Simulation summary

| Formula | Theory | Remark | Result |
|---|---|---|---|
| orthorhombic SrZrO₃(010)/tetragonal BaZrN₂(001) stack | r2SCAN+rVV10 | - | ideal work of separation 2.83 J/m²; shortest film–substrate distance 2.21 Å; dipole potential step across the interface 2.09 eV |
| Zr3Cu4Si2 on diamond(111) | DFT-r2SCAN | - | interface energy E_int 2.39 J/m² |
| I4/mmm ZrH2(101) on Pa-3 FeS2(100) | r2SCAN+rVV10 | - | shortest film–substrate distance 1.73 Å; dipole potential step across the interface -0.78 eV |
| tetragonal TaP(101)/monoclinic LuNbO₄(110) | r2SCAN+rVV10 with HSE06 band edges | this method failed a lab check: a barrier's change between two metals on one substrate | electron injection barrier 1.49 eV; hole injection barrier 3.71 eV |